DFT results

Compound & Symmetry & System & Method & Remark & Result \\
\hline
Pd diffusion along the coincidence interface of Ir(111) with O-terminated α-quartz SiO2(0001) & - & matched at 13:4 surface cells, rotated by 13.9°, SiO2 strained by -0.4% and -0.4% & PBEsol & the same calculation in r2SCAN missed its lab check; an idealized interface & activation energy including any defect formation (along [-101]) 2.28 eV; activation energy including any defect formation (along [1-21]) 2.28 eV; activation energy in the easiest direction minus the bulk's -2.27 eV; activation energy in the easiest direction minus the bulk's, plus the segregation energy -3.15 eV \\
wurtzite AlN & P63mc & Hf on Al's site next to Ti on Al's site, in its lowest form at each charge & DD-r²SCAN & not checked against measurements & relaxation volume (charge 0) 14.3 Å³; slope of the formation energy with tensile biaxial strain in the (001) plane (charge 0) -360 meV/%; slope of the formation energy with tensile strain under uniaxial stress along [100] (charge 0, minimum over orientations) -160 meV/%; slope of the formation energy with tensile strain under uniaxial stress along [100] (charge 0, maximum over orientations) -79 meV/% \\
Si–F bond-breaking reaction in the aqueous acid hydrolysis of Si(OH)$_{3}$-F by H$_{3}$O⁺ & - & no additional explicit waters, 1 M etchant, associative pathway & ωB97M-V/C-PCM//B3LYP-D4 & this method missed its lab check; with so few waters the separated reactants lie too high, so the etchant seems too reactive & Gibbs energy of the reactant complex relative to the separated reactants (25 °C) -3.9 kJ/mol; Gibbs energy of the first transition state relative to the separated reactants (Si-O forms and H transfer, 25 °C) 38.5 kJ/mol; Gibbs energy of the intermediate relative to the separated reactants (adduct, 25 °C) 13.9 kJ/mol; Gibbs energy of the second transition state relative to the separated reactants (Si-F breaks and H transfer, 25 °C) 125.0 kJ/mol; Gibbs energy of the product complex relative to the separated reactants (25 °C) 68.9 kJ/mol \\
Cu & Fm$\bar{3}$m & cleavage along a (111) plane doped with Bi at Cu sites, 1 Bi per 9 primitive in-plane unit cells (planar density 2.01 × 10¹⁴ cm⁻²), electrically neutral cell, fracture plane between layers initially 2.06 Å apart & r2SCAN & - & traction (at a rigid opening of 0.25 Å) 15.4 GPa; traction (at a rigid opening of 0.45 Å) 18.2 GPa; traction (at a rigid opening of 0.65 Å) 17.3 GPa; traction (at a rigid opening of 0.9 Å) 14.5 GPa; traction (at a rigid opening of 1.4 Å) 8.59 GPa; traction (at a rigid opening of 2.2 Å) 3.06 GPa \\
BAs & F-43m & Y on B's site at the coherent twin boundary on (111), a rotation twin, charge 0 & PBEsol on rescaled r²SCAN geometries (VASP) & not checked against measurements & segregation energy (on the site nearest the fault plane, negative if bound) 0.048 eV; segregation energy (on the lowest site near the fault, negative if bound) -0.200 eV \\
OH-covered wurtzite ZnO(0001) with 5.6 bridging OH groups per nm² & - & reaction O-H* + SiH(NMe2)3 → O-SiH(NMe2)2* + HNMe2 (first ligand exchange), lateral cell area of 1.08 nm² & rev-vdW-DF2//r²SCAN+rVV10 & not checked against measurements; a more strongly bound state lies off this path; the polar slab has an unscreened field & adsorption energy before reaction (negative if bound) -0.95 eV \\
O_i near the SiO$_{2}$/Si$_{0.75}$Ge$_{0.25}$(001) interface, Si$_{0.75}$Ge$_{0.25}$ strained to Si & - & d = 1.7 Å from interface 1 into Si$_{0.75}$Ge$_{0.25}$, q = +2: 3 Si neighbours, q = 0: 2 Si neighbours & HSE06 & one site in one model; one charge is only metastable; this method missed its lab check; includes rebonding & mass-weighted displacement ΔQ between the charge states (+2/0) 14.5 amu^½ Å \\
clean CoSi$_{2}$(111) with the surface stacking sequence Si/Co/Si & - & F atom (bonded to C; one of 6 alike) of intact adsorbed hexafluoroacetylacetone (enol), at a coverage of 0.91/nm² & RPBE ΔSCF on r²SCAN+rVV10 geometries & not checked against measurements & core-level F 1s binding-energy shift (relative to F bonded to C in gaseous Hhfac, a mean over 6 such atoms, after adding the adsorbate-free surface's work function) -2.14 eV \\
adsorbate-free Mo(110) & - & band of the Mo-C stretch of CH3 bonded to Mo and Si (mixed with the skeletal bend at Si bonded to three C and three Mo; one mode per cell) at the reacting site before the step F* + SiMe3* → SiMe3F (earlier: SiMe3F dissociates at its bond to F), A$_{cell}$ = 1.1 nm² & rev-vdW-DF2 & - & mean length of the stretching bonds 2.630 Å \\
Al & Fm$\bar{3}$m & interstitial H paired with Mn substituting for Al, separated by 4.36 Å, 1 host atom adjacent to both, 4 Al around H, 108-site supercell & RPBE on rescaled r²SCAN geometries & not checked against measurements & binding energy (positive if they attract) -0.004 eV \\
bare Co(0001) substrate & - & ordered monolayer of the carboxylic acid C13H23F3O2 (R-COOH → RCOO* + ½ H2, R = 12,12,12-trifluorododecyl), Γ = 3.17 molecules nm⁻², 1/cell & BEEF-vdW on rev-vdW-DF2 geometries & not checked against measurements & reaction energy per molecule (from the uncoated surface and the gas, negative if favourable) -1.52 eV; work function of the uncoated surface 5.14 eV \\
bilayer of ZrSSe (S-Zr-Se from the bottom) on ZrSSe (Se-Zr-S from the bottom) in AcB CaB stacking & - & atomic planes listed from the bottom, A/B/C for anions and a/b/c for cations & r²SCAN+rVV10 & not checked against measurements & computed band gap 1.02 eV \\
interstitially incorporated Be in amorphous Ru$_{80}$P$_{20}$ & - & relaxation started from the biggest holes in the network, averaged over sites & PBEsol on r²SCAN geometries & not checked against measurements; a learned potential made the glass & solution energy (against bulk Be) -0.77 eV; solution energy at the easiest hop's saddle (against bulk Be) 0.46 eV \\
reaction Ir(hfac)(CO)2* → Ir(CO)2* + hfac* on Ir(111) precovered with 7.4 Si per nm² & - & 1.61 nm² cell, hfac: hexafluoroacetylacetonate & harmonic transition-state theory on optB88-vdW//rev-vdW-DF2 & the same calculation in rev-vdW-DF2 missed its lab check on clean surfaces' barriers; the surface itself rearranges; only an estimate, as no saddle converged; may be too fast, as any rise to the separated fragments isn't counted & log10 of the forward rate constant in s⁻¹ (200 °C) -3.8; log10 of the forward rate constant in s⁻¹ (300 °C) -0.9; log10 of the forward rate constant in s⁻¹ (400 °C) 1.2 \\
ZB GaAs & - & beryllium–silicon complex (Be$_{\mathrm{Ga}}$–Si$_{\mathrm{Ga}}$), charge 0, Cs symmetry, local vibrational mode: the highest of 6 & r2SCAN & - & share of the mode's kinetic energy (on the defect's Be) 0.93; share of the mode's kinetic energy (on an As 2.28 Å from the defect's Be, the higher in share of 2 such) 0.03; share of the mode's kinetic energy (on an As 2.28 Å from the defect's Be, the lower in share of 2 such) 0.03; angle of the motion from a ⟨110⟩ direction (for the defect's Be) 0 degrees \\
amorphous In-Ga-Zn oxide (In:Ga:Zn = 5:1:6) & - & Zn atom (with a share of the trapped electrons; neighbours O at 2.00, 2.24 and 2.26 Å; H at 1.67 Å; nearest metal Zn at 2.46 Å; 1.67 Å from the defect) at an O vacancy with one H 2.7 Å away (charge -1; as H on metal; the missing O was bonded to 1 In and 3 Zn; the metals nearest to the vacant site are Zn at 1.6 Å, Zn at 1.8 Å, In at 2.0 Å, Zn at 2.2 Å and Zn at 3.1 Å) & LAK ΔSCF on r²SCAN geometries & not checked against measurements; a learned potential made the glass; it may ionize in a larger cell; metals trap two of the electrons, and in HSE06 such forms are almost never as stable as charge +1; without the cell's charged background, about 0.2 eV higher per unit of positive charge & core-level Zn 2p binding-energy shift (relative to its element's mean in the defect-free film) -0.42 eV \\
CoCl$_{2}$(10$\bar{1}$4) with a single CoCl$_{2}$ unit added & - & reaction Co* + 2 Cl* + 2 CO(g) → CoCl2(CO)2(g) at the added Co atom (originally bonded to 4 Cl), A = 1.49 nm² per surface cell & r²SCAN+rVV10 & not checked against measurements; another spin state is close in energy & overall reaction energy per atom removed -0.55 eV \\
(201) surface of Pbca HfO$_{2}$ & - & a the long axis, H2O chemical potential -1.5 eV versus a free molecule at 0 K, lowest-energy termination among those found & r²SCAN+rVV10 & this method missed its lab check & surface energy 1.70 J/m² \\
N-Ga3 dangling bond near the polar Al$_{0.25}$Ga$_{0.75}$N/SiO$_{2}$ interfaces & - & 0.9 Å into the Al0.25Ga0.75N from interface 2, the N face, (000-1), of Al0.25Ga0.75N against SiO2, total charge 0, reaction: N-H → bare N + H on a nearby anion & RPBE + transition-state theory with a kT/h prefactor & one path at one site in one model; not checked against measurements & log10 of the zero-point-corrected forward rate per second (at 125 °C) 2.0; log10 of the zero-point-corrected forward rate per second (at 400 °C) 6.7 \\
Si→C substitution at the coincident-site-lattice interface of C54 TiSi$_{2}$(001) and cubic 3C-SiC(111) (Si-terminated) & - & one solute per 0.59 nm² of interface, 3:7 surface-cell match, rotation angle 10.7°, SiC under 1.6% and 1% in-plane strain, a shortest, c longest & r2SCAN & not checked against measurements; an idealized interface, with no sites tried inside the SiC & free-surface segregation energy from its most stable form, off the lattice sites beside an empty Si site, in bulk TiSi2 (negative if bound) (solute on the TiSi2 fracture surface) -2.89 eV \\
ScF$_{3}$(100) surface at its five-coordinated site & - & ligand transfer F* + HBr → Br* + HF, which hands Br to a top Sc atom (originally bonded to 5 F), A = 1.62 nm² per surface cell & r²SCAN+rVV10 & this method missed its lab check on barriers; a higher saddle may lie on the way; a lower path may exist; the saddle covers only a later part of the step; the saddle may be that of another motion & activation barrier (from the start of the path) 0.68 eV; transition-state energy (relative to the separated reactants) -0.33 eV \\
OSG network (SiCOH) of composition Si$_{22}$C$_{22}$O$_{33}$H$_{66}$ with as many CH3 groups as silicon atoms & - & reaction Si-O + H2S → Si-SH + H-O of one molecule with one Si-O bond, transition structure for one 1.61 Å bond taken as typical, between an attacked Si with 3 O and 1 C nearest neighbours and a leaving O with 2 Si at 149° to the bond & r²SCAN+rVV10 & the glass is a bond-switching model; a higher saddle may lie on the way & distance from the attacked Si to the leaving O 2.06 Å; distance from the attacked Si to the molecule's S 2.26 Å; distance from the molecule's S to the transferred H 2.34 Å; distance from the leaving O to the transferred H 0.97 Å \\
PtAl2 & Fm-3m & Zr migration by the vacancy mechanism, on Al's site, paired with a vacancy of Al, rich limits set by the pure elements or spontaneous vacancies, ignoring other compounds & RPBE on r²SCAN geometries & the same calculation in r2SCAN missed its lab check; diffusion in real samples may be far faster & activation energy of diffusion with equilibrium vacancies (Pt-rich) 1.55 eV; activation energy of diffusion with equilibrium vacancies (Al-rich) 2.87 eV \\
x = 1.75 composition of a-SiOₓ modeled by Si$_{40}$O$_{70}$ & - & reaction Si-O + HBr → Si-Br + H-O of one molecule with one Si-O bond, for cleavage of one representative 1.63 Å bond between the attacked Si, bound to 3 O and 1 Si, and the leaving O, bridging 2 Si at 147° & PBE0-D3(BJ) on r²SCAN+rVV10 geometries & the glass is a bond-switching model; the attacked bond doesn't fully break; a higher saddle may lie on the way & computed gap of the cell at Γ (at the transition state) 6.29 eV \\
N-covered (0.6 per nm²) rearranged C54-TiSi$_{2}$(001), starting from the bare surface & - & A = 1.57 nm² per surface cell & r²SCAN+rVV10 & a rebuilt layer, which a real surface needn't reach & number of broken back bonds in the cell 11 \\
gaseous SiBr2I2 & - & - & ωB97X-D3(BJ) & - & dipole moment 0.43 D \\
beta-Ga2O3 & C2/m & Cd on Ga's site, on the Ga site with 6 O neighbours at a mean 2.00 Å, net spin 1 μB at charge 0 and 0 μB at charge -1 & HSE06 & - & mass-weighted displacement ΔQ between the charge states (0/-1) 1.70 amu^½ Å; largest displacement of an atom between the charge states (0/-1) 0.09 Å \\
the reaction Ru(acac)2(CO)2* → Ru(CH3C(O)CHC(CH2)O)(acac)(CO)2* + H* on Ru(10-15) precovered with 10.6 B per nm² & - & 1.69 nm² cell, acac: acetylacetonate & harmonic transition-state theory on r²SCAN+rVV10//rev-vdW-DF2 & the same calculation in rev-vdW-DF2 missed its lab check on clean surfaces' barriers; the surface itself rearranges; the search may have missed a lower arrangement of the layer; may be too fast, as any rise to the separated fragments isn't counted & log10 of the forward rate constant in s⁻¹ (200 °C) 9.6; log10 of the forward rate constant in s⁻¹ (300 °C) 10.2; log10 of the forward rate constant in s⁻¹ (400 °C) 10.6 \\
antipolar orthorhombic (Pbca) HfO2 with Tb on 18.8% of the cation sites and compensating vacancies on 4.69% of the O sites & - & stress-free, one quasi-random Hf26Tb6O61 cell & HSE06 on r²SCAN+rVV10 geometries & not checked against measurements; the polar phase is strongly distorted; a more distorted form of the stress-free antipolar phase is lower & energy relative to the polar Pca21 phase 35.8 meV per formula unit \\
Mn_1 on Ti(0001) & - & - & r²SCAN+rVV10 & this method missed its lab check on metal adatoms; functionals disagree on its spin & adsorption energy from the free atom (negative if bound) -3.083 eV \\
chlorinated α-Al2O3(0001), with 5.1 terminal Cl and 5.1 bridging OH per nm² & - & N atom (in C4H13N2Si; bonded to 2 C and Si) of the adsorbed product of the step O-H* + SiH(NMe2)3 → O-SiH(NMe2)2* + HNMe2, coverage 0.73 per nm² & HSE06 ΔSCF on r²SCAN+rVV10 geometries & not checked against measurements; the product may have lower forms & core-level N 1s binding-energy shift (relative to N bonded to 2 C and Si in gaseous SiH(NMe2)3) 1.60 eV \\
Si(100)-(2×1), with one F on each dimer atom & - & surface Si atom (bonded to 3 Si, and to N of the adsorbate; 1.4 Å below the adsorbate-free surface's top heavy atom) beside reacted HfCp(NMe2)3 (split into C9H17FHfN2 (with F from the slab, with no bond to the surface) and C2H6N (on Si)), coverage 0.85 per nm² & r²SCAN ΔSCF on r²SCAN+rVV10 geometries & its lab check passed, but had no case like this; other products may be lower; less sure, as electrons probably drifted into a level that the hole pulls down & core-level Si 2p3/2 binding energy (from the vacuum level of the adsorbate-free surface, calibrated to one measured line) 106.03 eV; core-level Si 2p3/2 binding-energy shift (relative to the substrate's own line) 0.48 eV; final-state (screening) part of the Si 2p3/2 shift (relative to the substrate's own line) 0.41 eV \\